| Crystal | Symmetry | Functional | Remark | Result |
|---|---|---|---|---|
| Co2B3 | P63/mmc, hexagonal | MACE-MPA-0 (machine-learned potential) | doubtful: it relaxed to a cell whose proportions differ from the given one's by over 8% | polycrystalline shear modulus in the Voigt-Reuss-Hill approximation 80.94 GPa; E_Hill 219.3 GPa; elastic modulus C11 281.1 GPa; elastic modulus C12 219.9 GPa; elastic modulus C13 201.5 GPa; elastic modulus C33 522.0 GPa |
| Mn2Ti2CSi2 | I4/mmm, tetragonal | HSE06 | doubtful | polycrystalline shear modulus in the Voigt-Reuss-Hill approximation 81.22 GPa; E_Hill 200.5 GPa; elastic modulus C11 289.5 GPa; elastic modulus C12 48.52 GPa; elastic modulus C13 36.62 GPa; elastic modulus C33 310.0 GPa |
| SnTeSe | Pmn21, orthorhombic | PBEsol | - | polycrystalline shear modulus in the Voigt-Reuss-Hill approximation 11.00 GPa; E_Hill 29.73 GPa; Poisson's ratio (Hill) 0.351; polycrystalline longitudinal elastic wave velocity vl 2.829 km/s; polycrystalline shear wave velocity 1.354 km/s; elastic-constant Debye temperature TD 145.9 K |
| Cd3ZnS2Te2 | R3m, rhombohedral | PBEsol | - | polycrystalline shear modulus in the Voigt-Reuss-Hill approximation 17.18 GPa; E_Hill 46.38 GPa; elastic modulus C11 79.38 GPa; elastic modulus C12 38.71 GPa; elastic modulus C13 34.77 GPa; elastic modulus C33 88.52 GPa |
| Ta2NbPO10 | Cm, monoclinic | PET-OMat-S (machine-learned potential) | - | polycrystalline shear modulus in the Voigt-Reuss-Hill approximation 69.64 GPa; E_Hill 177.2 GPa; Poisson's ratio (Hill) 0.272; polycrystalline longitudinal elastic wave velocity vl 5.881 km/s; polycrystalline shear wave velocity 3.292 km/s; elastic-constant Debye temperature TD 477.6 K |
| Cu3S2Se | R3m, rhombohedral | PET-OMat-S (machine-learned potential) | - | polycrystalline shear modulus in the Voigt-Reuss-Hill approximation 12.41 GPa; E_Hill 35.37 GPa; elastic modulus C11 88.80 GPa; elastic modulus C12 70.07 GPa; elastic modulus C13 68.40 GPa; elastic modulus C33 121.6 GPa |
| Mg7S3Te4 | R3m | SevenNet-0 (machine-learned potential) | - | polycrystalline shear modulus in the Voigt-Reuss-Hill approximation 14.92 GPa; E_Hill 39.79 GPa; elastic modulus C11 67.43 GPa; elastic modulus C12 32.08 GPa; elastic modulus C13 25.48 GPa; elastic modulus C33 58.75 GPa |
| CaCuTiH6 | F-43m, cubic | PET-OMat-S (machine-learned potential) | - | polycrystalline shear modulus in the Voigt-Reuss-Hill approximation 24.33 GPa; E_Hill 64.11 GPa; elastic modulus C11 88.42 GPa; elastic modulus C12 43.68 GPa; elastic modulus C44 25.72 GPa; Poisson's ratio (Hill) 0.318 |
| Ti6CSe2 | C2/m, monoclinic | SevenNet-l3i5 (machine-learned potential) | - | polycrystalline shear modulus in the Voigt-Reuss-Hill approximation 51.58 GPa; E_Hill 137.9 GPa; Poisson's ratio (Hill) 0.337; polycrystalline longitudinal elastic wave velocity vl 6.187 km/s; polycrystalline shear wave velocity 3.066 km/s; elastic-constant Debye temperature TD 412.0 K |
| ZrVCu2Si4 | P4mm, tetragonal | PET-OMat-S (machine-learned potential) | - | polycrystalline shear modulus in the Voigt-Reuss-Hill approximation 80.46 GPa; E_Hill 201.8 GPa; elastic modulus C11 223.8 GPa; elastic modulus C12 115.8 GPa; elastic modulus C13 91.12 GPa; elastic modulus C33 196.1 GPa |
| BaTlO3 | Pm-3m, cubic | MACE-MPA-0 (machine-learned potential) | - | polycrystalline shear modulus in the Voigt-Reuss-Hill approximation 33.54 GPa; E_Hill 87.73 GPa; elastic modulus C11 132.0 GPa; elastic modulus C12 48.23 GPa; elastic modulus C44 28.90 GPa; Poisson's ratio (Hill) 0.308 |
| SrPd3Ge | Imma, orthorhombic | PET-OMat-S (machine-learned potential) | - | polycrystalline shear modulus in the Voigt-Reuss-Hill approximation 27.85 GPa; E_Hill 74.42 GPa; Poisson's ratio (Hill) 0.336; polycrystalline longitudinal elastic wave velocity vl 3.892 km/s; polycrystalline shear wave velocity 1.933 km/s; elastic-constant Debye temperature TD 232.8 K |